Calculated properties

Q: What does HSE06 ΔSCF on r2SCAN+rVV10 geometries give for a C atom (in C8H11O2Si; bonded to 2 C and Si) of the adsorbed product of the step O-H* + SiPh(OMe)3 → O-SiPh(OMe)2* + MeOH on α-cristobalite SiO2(101) with 4.9 Q³ silanols/nm² (surface concentration Γ = 0.61 nm⁻²) (remark: not checked against measurements; the product may have lower forms)?
A: The core-level C 1s binding-energy shift (relative to C bonded to 2 C and Si in gaseous SiPh(OMe)3) is 0.30 eV.

Q: What does HSE06 ΔSCF on r2SCAN+rVV10 geometries give for a C atom (bonded to 3 H and N; one of 6 alike) of intact adsorbed ZrCp(NMe2)3 on clean Si(100)-p(2×2) with buckled dimers (surface concentration Γ = 0.85 nm⁻²) (remark: not checked against measurements; partly dissociated, with a bond stretched by over 18%)?
A: The shift in C 1s binding energy from that of C bonded to 3 H and N in tris(dimethylamido)cyclopentadienylzirconium vapour is 0.46 eV.